Compound; Symmetry; Case; Functional; Remark; net magnetization [Bohr magnetons per atom]
vanadium(II) selenide; P63/mmc; under uniaxial strain of +0.8% in the [1-100] direction; HSE06 hybrid DFT; not the ground state; 1.50
FeNbF6; Fm-3m; spins alternating (311) planes; r2SCAN meta-GGA; -; 0.00
Fe2Co; P-3m1; (0001) in-plane biaxial strain of +1.2%; HSE06 hybrid DFT; -; 2.54
TiNb2Mn3; P4/mmm; under uniaxial strain of +3.6% in the [001] direction; vdW-DF; -; 0.04
MnRh2TeO8; P2/m; -; HSE06 hybrid DFT; -; 0.25
Fe3Cd; Pm-3n; -; DFT-LDA; -; 1.80
Mn2FeSn3; Cmmm; -; GGA-PBEsol; -; 0.97
MnRu4Ge3; I4/mmm; -; WC; -; 0.00
ZnCoCr3AlSe8; R3m; -; GGA-PBEsol; not the ground state; 0.81
Rb2UBr6; Fm-3m; (001) in-plane biaxial strain of +1.5%; GGA-PBEsol; -; 0.22
VW2Se4Te2; P3m1; -; rVV10; -; 0.11
UFe4C4; I4/m; -; PBEsol+SOC; doubtful: a missing or small moment may come from starting with too little spin, or none; 0.00